Computed values

Q: What does LAK on r2SCAN geometries give for an O atom (bonded to 1 In, 1 Ga and 1 Zn; 3.74 Å from the defect) at an O vacancy (charge +2; the missing O was bonded to 2 In, 1 Ga and 1 Zn; nearest metals Zn at 2.2 Å, In at 2.5 Å, In at 2.6 Å, Ga at 3.0 Å and Ga at 3.3 Å) in low-density a-InGaZnO4 (ρ = 5.53 g/cm³) (remark: such values missed their lab check; a learned potential made the glass; includes a lasting rearrangement of the glass)?
A: The quadrupole coupling C_Q of ¹⁷O is 5.33 MHz.